Simulation summary

| formula | symmetry | functional | splitting between the top valence band and the next same-spin band [eV] |
|---|---|---|---|
| indium chromium selenide (InCr<sub>3</sub>Se<sub>3</sub>) | P6<sub>3</sub>/m, #176 | r2SCAN | 0.00 |
| Rb<sub>2</sub>MoBr<sub>5</sub>Cl | Fmm2, #42 | r2SCAN+U+rVV10 | 0.00 |